Computed values

1. amorphous SiO2 with 4.1 OH per 100 Å² of surface, CF3C2H4SH adsorbed, 1.45 nm² surface unit cell, gas-phase pressure of 10 Pa: transition-state theory on optB88-vdW//r2SCAN+rVV10 (remark: not checked against measurements; one patch of a glass that a learned potential made; the slab has a lower form) common logarithm of the fraction of sites occupied by the intact molecule at equilibrium at 250 °C, disregarding reactions -4.9